Computed values

near-interfacial V_O in an amorphous La2O3/SiO2 bilayer, both layers amorphous, distance to interface 1 = 4.4 Å, in a-SiO2, Si coordination number 2 | hybrid DFT (HSE06) (remark: one site in one model; shallow levels aren't counted; includes a wider rearrangement of the stack) | stable charge state at the VBM of amorphous La2O3 2 e | stable charge q with the Fermi energy at the amorphous La2O3 conduction-band edge 0.00 e